Calculated properties

harmonic transition-state theory on optB88-vdW//rev-vdW-DF2 run on reaction Ru(EtCp)(dmpd)* → Ru(dmpd)* + (EtCp)* on Ru(0001) precovered with 0.6 (EtCp) per nm², 1.59 nm² cell, dmpd: 2,4-dimethylpentadienyl (remark: the same calculation in rev-vdW-DF2 missed its lab check on clean surfaces' barriers; DFT didn't follow the whole path; the saddle is mainly another motion than the bond's breaking; may be too fast, as any rise to the separated fragments isn't counted) finished: log10 of the forward rate coefficient in s⁻¹ at 200 °C = 2.0, log10 of the forward rate coefficient in s⁻¹ at 300 °C = 3.9, log10 of the forward rate coefficient in s⁻¹ at 400 °C = 5.3
harmonic transition-state theory on RPBE//rev-vdW-DF2 run on reaction Rh(acac)(cod)* → Rh(cod)* + acac* on Rh(111) precovered with 5.7 NH per nm², 1.57 nm² cell, acac: acetylacetonate, cod: 1,5-cyclooctadiene (remark: may be too fast, as any rise to the separated fragments isn't counted; the reactant is unbound in this method, so this means little) finished: log10 of the forward rate coefficient in s⁻¹ at 200 °C = -17.0, log10 of the forward rate coefficient in s⁻¹ at 300 °C = -12.0, log10 of the forward rate coefficient in s⁻¹ at 400 °C = -8.5